First-principles data

[GGA-PBEsol] W4 adsorbed on CH3-terminated α-cristobalite SiO2(101) (4.9 Si-CH3/nm²), unreacted with the surface (remark: the same calculation in r2SCAN+rVV10 missed its lab check; a lower flat form between the capping groups may have been missed; the flat form isn't level): energy of the heaped or upright form less the flat-lying form = -0.75 eV